Computed values

## Tl2TeCl6 in Fm-3m
HSE results
calculated band gap: 3.19 eV

## Ru3Ga2Ge3 in P-1
HSE results
calculated band gap: 0.33 eV